DFT results

formula & space group & method & formation energy [eV/atom] \\
\hline
Ba1 Be1 O5 Y2 & I4/mcm & r2SCAN & -3.41 \\
Cr1 Mn1 & P4/nmm & r2SCAN & 0.03 \\
Cs2 I6 Sb1 & Fm-3m & r2SCAN & -1.00 \\
Cu1 Mn4 P4 Rb3 & I4/mmm & r2SCAN & -0.58 \\
Fe2 Y1 & P63/mmc & r2SCAN & 0.05 \\
Hf2 Lu1 O8 Ta1 & C2 & r2SCAN & -3.64 \\
O4 V3 & Fdd2 & r2SCAN+U & -2.40 \\
Cs2 Mn1 O3 & C2/c & r2SCAN+U & -1.74 \\
B1 N2 V1 & R3m & r2SCAN & -0.94 \\
As1 Cs2 K1 & P4/nmm & r2SCAN+rVV10 & -0.48 \\
I8 Po1 Ti1 & C2 & r2SCAN+rVV10 & -0.53 \\
Rh3 S2 Sb2 & I213 & r2SCAN & -0.44 \\